Simulation summary

PBEsol run on rock-salt HfN finished: lattice parameter along the a axis = 4.502 Å, ρ_calc = 14.01 g/cm3, mean NN distance = 2.251 Å, average distance from Hf to its 6 nearest neighbors = 2.251 Å [experiment: a = 4.53 Å (cF8, powder, made by milling Hf in nitrogen), density = 13.8 g/cm³ (cubic, 298 K)]